compound & case & theory & remark & shortest Ge–Si bond [Å] & largest bonded Ge–Si distance [Å] & d(Ge–Ge) [Å] & Ge–C bond length to the adsorbate [Å] \\
\hline
adsorbate-free (100) surface of Si₀.₅Ge₀.₅ with p(2×2)-ordered tilted dimers & surface Ge atom (bonded to 2 Si and Ge, and to C of the adsorbate; 0.5 Å below the adsorbate-free surface's top heavy atom) beside intact adsorbed acetylacetone (enol), coverage 0.82 per nm² & r²SCAN+rVV10 & one random arrangement of the alloy & 2.40 & 2.42 & 2.44 & 2.04 \\